Calculated properties

With r2SCAN meta-GGA, we obtain for the recoil ejection of WH from the surface of tungsten (110) (clean starting surface, added hydrogen coverage 21.2 nm⁻²) (WH incl. shared ligands, outward surface-normal kick, 10 W-W, 3 W-H, 1 H-W surface bonds, W 1.21 Å below the top atom, 0.85 nm² cell, 0 K) a mean partial charge from Bader analysis on the hydrogen attached to it before momentum transfer of -0.32 e and a mean partial charge from Bader analysis on the tungsten attached to it before momentum transfer of 0.28 e.